DFT results

InAu12Sb3 [Fmm2]
functional: DFT-PBEsol
D(E) averaged from about 0.4 eV below to about 0.4 eV above EF: 0.305 states/eV per atom

Sn4CdZnCu6O12 [I4mm]
functional: rev-vdW-DF2
D(E) averaged from about 0.4 eV below to about 0.4 eV above EF: 0.395 states/eV per atom

Ga3BN2As2 [Cm], neutral Ga vacancy (site 2 of 3), 32-atom cell
functional: DFT (LDA)
D(E) averaged from about 0.4 eV below to about 0.4 eV above EF: 0.189 states/eV per atom

Ag3Sn [Pm-3m], Cd substituting for Ag, 1 in 24
functional: DFT-PBEsol
D(E) averaged from about 0.4 eV below to about 0.4 eV above EF: 0.299 states/eV per atom

Cu2LaO4 [I41/a], Ag-for-Cu substitution, 1 in 8
functional: DFT (r2SCAN)
remark: doubtful: the cells may differ in a second way, such as a distortion that only some of them made, so their differences needn't come from the stated change
D(E) averaged from about 0.4 eV below to about 0.4 eV above EF: 0.147 states/eV per atom
spin polarisation near the Fermi level: 61.61 %
largest on-site spin moment: 0.562 μB

In2Ag2Ca [Fmmm], Sc-for-Ca substitution, 1 in 6
functional: DFT (r2SCAN)
D(E) averaged from about 0.4 eV below to about 0.4 eV above EF: 0.408 states/eV per atom

Al2AgTi [P4mm], neutral Ag monovacancy, 32-atom cell
functional: HISS
D(E) averaged from about 0.4 eV below to about 0.4 eV above EF: 0.406 states/eV per atom

L10 IrV, Cr-for-Ir substitution, 1 in 16
functional: r²SCAN+rVV10
D(E) averaged from about 0.4 eV below to about 0.4 eV above EF: 0.915 states/eV per atom
spin polarisation near the Fermi level: 7.84 %
total spin magnetic moment of the cell: 4.164 μB
largest on-site spin moment: 2.891 μB

Pt2SnTiSe8 [P3m1], neutral Ti on the Pt site (site 1 of 2), 36-atom cell
functional: DFT (r2SCAN)
D(E) averaged from about 0.4 eV below to about 0.4 eV above EF: 0.237 states/eV per atom

Ga6Co5 [C2/m], neutral Co on the Ga site (12-fold site), 33-atom cell
functional: DFT (r2SCAN)
D(E) averaged from about 0.4 eV below to about 0.4 eV above EF: 0.478 states/eV per atom
spin polarisation near the Fermi level: -7.06 %
total spin magnetic moment of the cell: 4.664 μB
largest on-site spin moment: 2.036 μB

BaMg3La2 [P4/mmm], neutral O interstitial, 24-atom cell
functional: optB88-vdW
D(E) averaged from about 0.4 eV below to about 0.4 eV above EF: 0.964 states/eV per atom

Co2CrW [P4/mmm], Ta-for-W substitution, 1 in 8
functional: hybrid DFT (HSE06)
D(E) averaged from about 0.4 eV below to about 0.4 eV above EF: 0.438 states/eV per atom

PtY4Se2S [P2/m]
functional: DFT (r2SCAN)
D(E) averaged from about 0.4 eV below to about 0.4 eV above EF: 0.543 states/eV per atom

Zr2PdAl3 [R-3m], Ta substituting for Zr, 1 in 8
functional: DFT-PBEsol
D(E) averaged from about 0.4 eV below to about 0.4 eV above EF: 0.845 states/eV per atom

WTaGeSi3 [P4mm], neutral Si on the Ge site, 24-atom cell
functional: TM
D(E) averaged from about 0.4 eV below to about 0.4 eV above EF: 0.233 states/eV per atom

ordered Hf2In0.5Ga0.5 [P4/mcc], neutral In self-interstitial, 24-atom cell
functional: OFR2
D(E) averaged from about 0.4 eV below to about 0.4 eV above EF: 0.779 states/eV per atom

Np3Se4 [I-43d]
functional: hybrid DFT (HSE06)
D(E) averaged from about 0.4 eV below to about 0.4 eV above EF: 0.338 states/eV per atom
spin polarisation near the Fermi level: 90.86 %
largest on-site spin moment: 3.903 μB

Cu3Au-type Ni3Pt
functional: GAM
D(E) averaged from about 0.4 eV below to about 0.4 eV above EF: 1.436 states/eV per atom
spin polarisation near the Fermi level: -73.33 %
largest on-site spin moment: 0.796 μB

Pt2Mo [Cmcm]
functional: DFT (LDA)
D(E) averaged from about 0.4 eV below to about 0.4 eV above EF: 0.597 states/eV per atom

Al5CoHf [P4/mmm], neutral Hf on the Al site (12-fold site), 28-atom cell
functional: HSE12s
D(E) averaged from about 0.4 eV below to about 0.4 eV above EF: 0.292 states/eV per atom

Ba2SrInGaSn2 [P1]
functional: DFT (r2SCAN)
D(E) averaged from about 0.4 eV below to about 0.4 eV above EF: 0.348 states/eV per atom
mixing energy relative to Ba3InGaSn2 and Sr3InGaSn2 in the Imm2 structure: 10.33 meV/atom

MgSrBa2O [P4/mmm]
functional: DFT-PBEsol
D(E) averaged from about 0.4 eV below to about 0.4 eV above EF: 0.794 states/eV per atom

Sc5Si2Sb [Fmmm], Hf-for-Sc substitution (9-fold site), 1 in 20
functional: DFT (r2SCAN)
D(E) averaged from about 0.4 eV below to about 0.4 eV above EF: 1.083 states/eV per atom

Pt7Sc3Si4 [P-1], neutral Sc on the Pt site (next to 2 Si), 28-atom cell
functional: r²SCAN+D3(BJ)-ATM
D(E) averaged from about 0.4 eV below to about 0.4 eV above EF: 0.445 states/eV per atom